Simulation summary

crystal; symmetry; method; remark; result
C3SiTaTi; P3m1, trigonal; MACE-MPA-0 (machine-learned potential); -; "shear modulus (Hill average) 61.29 GPa; Young's modulus (Hill average) 162.7 GPa; elastic constant C11 252.8 GPa; elastic constant C12 124.6 GPa; elastic constant C13 87.27 GPa; elastic constant C33 305.4 GPa"
CsGaCdBr6; P312; GGA-PBEsol; -; "shear modulus (Hill average) 5.42 GPa; Young's modulus (Hill average) 14.49 GPa; elastic constant C11 27.87 GPa; elastic constant C12 14.32 GPa; elastic constant C13 9.67 GPa"
Cd8S5Te3; P3m1; GGA-PBEsol; -; "shear modulus (Hill average) 14.95 GPa; Young's modulus (Hill average) 40.85 GPa; elastic constant C11 71.77 GPa; elastic constant C12 42.27 GPa; elastic constant C13 37.27 GPa; elastic constant C33 81.06 GPa"
vanadium aluminum carbide (V6Al2C); Immm, orthorhombic; PET-OMat-S (machine-learned potential); doubtful; "shear modulus (Hill average) 74.10 GPa; Young's modulus (Hill average) 195.7 GPa; Poisson's ratio (Hill average) 0.320; longitudinal speed of sound in a polycrystal 7.315 km/s; transverse speed of sound in a polycrystal 3.760 km/s; elastic Debye temperature 532.1 K"
strontium silver selenide (SrAg2Se2); I4/mmm, tetragonal; SevenNet-0 (machine-learned potential); -; "shear modulus (Hill average) 12.07 GPa; Young's modulus (Hill average) 33.51 GPa; energy relative to the P-3m1 structure 55.41 meV/atom; Poisson's ratio (Hill average) 0.389; longitudinal speed of sound in a polycrystal 3.217 km/s; transverse speed of sound in a polycrystal 1.373 km/s"
BrLiSZn; P3m1, trigonal; LDA; -; "shear modulus (Hill average) 16.55 GPa; Young's modulus (Hill average) 44.59 GPa; elastic constant C11 85.93 GPa; elastic constant C12 42.63 GPa; elastic constant C13 29.62 GPa"
potassium lithium beryllium phosphide (KLiBe2P2); P-3m1, trigonal; PET-MAD-S 1.6 (machine-learned potential); -; "shear modulus (Hill average) 43.91 GPa; Young's modulus (Hill average) 104.7 GPa; elastic constant C11 176.3 GPa; elastic constant C12 36.81 GPa; elastic constant C13 13.22 GPa; elastic constant C33 77.96 GPa"
ordered In0.4Al0.6As; I-4m2, tetragonal; PET-OMAD-S (machine-learned potential); -; "shear modulus (Hill average) 29.60 GPa; Young's modulus (Hill average) 76.54 GPa; elastic constant C11 109.7 GPa; elastic constant C12 27.54 GPa; elastic constant C13 48.38 GPa; elastic constant C33 86.72 GPa"
BrCs4H3; Pmmm, orthorhombic; GGA-PBEsol; -; "shear modulus (Hill average) 6.46 GPa; Young's modulus (Hill average) 16.14 GPa; Poisson's ratio (Hill average) 0.250; longitudinal speed of sound in a polycrystal 2.346 km/s; transverse speed of sound in a polycrystal 1.355 km/s; elastic Debye temperature 135.3 K"
Al7As5P2; R3m, rhombohedral; PET-OMAD-S (machine-learned potential); -; "shear modulus (Hill average) 37.60 GPa; Young's modulus (Hill average) 95.99 GPa; elastic constant C11 129.8 GPa; elastic constant C12 46.62 GPa; elastic constant C13 38.21 GPa; elastic constant C33 138.3 GPa"
calcium zinc oxide (Ca3ZnO4); Cmmm, orthorhombic; GGA-PBEsol; -; "shear modulus (Hill average) 57.11 GPa; Young's modulus (Hill average) 148.6 GPa; Poisson's ratio (Hill average) 0.301; longitudinal speed of sound in a polycrystal 6.961 km/s; transverse speed of sound in a polycrystal 3.717 km/s"
Mg3Zn2O5; R-3m; PET-OMAD-S (machine-learned potential); -; "shear modulus (Hill average) 94.27 GPa; Young's modulus (Hill average) 239.6 GPa; elastic constant C11 326.7 GPa; elastic constant C12 106.1 GPa; elastic constant C13 92.09 GPa; elastic constant C33 333.4 GPa"
ordered Ba0.2Ca0.8O; C2/m, monoclinic; GGA-PBEsol; -; "shear modulus (Hill average) 60.53 GPa; Young's modulus (Hill average) 150.8 GPa; Poisson's ratio (Hill average) 0.245; longitudinal speed of sound in a polycrystal 6.559 km/s; transverse speed of sound in a polycrystal 3.810 km/s"
intermetallic W3Ta; P4/mmm, tetragonal; PET-OMAD-S (machine-learned potential); -; "shear modulus (Hill average) 99.87 GPa; Young's modulus (Hill average) 266.3 GPa; elastic constant C11 398.3 GPa; elastic constant C12 197.6 GPa; elastic constant C13 200.8 GPa; elastic constant C33 398.9 GPa"
intermetallic Ca2Au; I4/mmm, tetragonal; SevenNet-0 (machine-learned potential); -; "shear modulus (Hill average) 11.28 GPa; Young's modulus (Hill average) 29.88 GPa; elastic constant C11 56.92 GPa; elastic constant C12 22.65 GPa; elastic constant C13 19.98 GPa; elastic constant C33 30.29 GPa"
intermetallic NbMo7; Cmmm, orthorhombic; PET-OMAD-S (machine-learned potential); -; "shear modulus (Hill average) 86.98 GPa; Young's modulus (Hill average) 233.4 GPa; Poisson's ratio (Hill average) 0.342; longitudinal speed of sound in a polycrystal 5.960 km/s; transverse speed of sound in a polycrystal 2.921 km/s; elastic Debye temperature 391.1 K"
RbTlPdF3Br; Pm; GGA-PBEsol; -; "shear modulus (Hill average) 8.68 GPa; Young's modulus (Hill average) 22.71 GPa; highest zone-centre vibration of the computed cell 504.0 cm⁻¹; energy of mixing from Rb2PdF3Br and Tl2PdF3Br in the Amm2 structure -0.913 meV/atom; Poisson's ratio (Hill average) 0.308; longitudinal speed of sound in a polycrystal 2.345 km/s"
SiSn; I212121; PET-OMAD-S (machine-learned potential); -; "shear modulus (Hill average) 26.96 GPa; Young's modulus (Hill average) 70.07 GPa; Poisson's ratio (Hill average) 0.300; Vickers hardness (empirical estimate) 4.070 GPa; longitudinal speed of sound in a polycrystal 4.533 km/s; transverse speed of sound in a polycrystal 2.424 km/s"
Sr2YAgS4; P2/m; SevenNet-l3i5 (machine-learned potential); -; "shear modulus (Hill average) 24.42 GPa; Young's modulus (Hill average) 64.23 GPa; Poisson's ratio (Hill average) 0.315; longitudinal speed of sound in a polycrystal 4.625 km/s; transverse speed of sound in a polycrystal 2.403 km/s; elastic Debye temperature 275.5 K"
Ge3HfO8; Cmmm, orthorhombic; GGA-PBEsol; -; "shear modulus (Hill average) 118.9 GPa; Young's modulus (Hill average) 303.0 GPa; Poisson's ratio (Hill average) 0.274; longitudinal speed of sound in a polycrystal 7.334 km/s; transverse speed of sound in a polycrystal 4.093 km/s"
In2Ga2NSb3; Pmm2; GGA-PBEsol; -; "shear modulus (Hill average) 22.18 GPa; Young's modulus (Hill average) 58.65 GPa; highest zone-centre vibration of the computed cell 482.0 cm⁻¹; Poisson's ratio (Hill average) 0.322; longitudinal speed of sound in a polycrystal 3.743 km/s; transverse speed of sound in a polycrystal 1.918 km/s"
barium strontium silver arsenide (BaSrAg2As2); P-3m1, trigonal; r²SCAN; -; "shear modulus (Hill average) 34.11 GPa; Young's modulus (Hill average) 84.28 GPa; elastic constant C11 122.4 GPa; elastic constant C12 40.02 GPa; elastic constant C13 25.96 GPa"
AgCuHgPbSe4; I-4, tetragonal; PET-OMAD-S (machine-learned potential); -; "shear modulus (Hill average) 13.62 GPa; Young's modulus (Hill average) 37.59 GPa; elastic constant C11 64.65 GPa; elastic constant C12 48.00 GPa; elastic constant C13 47.42 GPa; elastic constant C33 56.44 GPa"
intermetallic TaVNi6; Cmmm, orthorhombic; PET-OMat-S (machine-learned potential); -; "shear modulus (Hill average) 90.03 GPa; Young's modulus (Hill average) 236.2 GPa; highest zone-centre vibration of the computed cell 275.1 cm⁻¹; energy of mixing from TaNi3 and VNi3 in the I4/mmm structure 13.06 meV/atom; Poisson's ratio (Hill average) 0.312; longitudinal speed of sound in a polycrystal 5.650 km/s"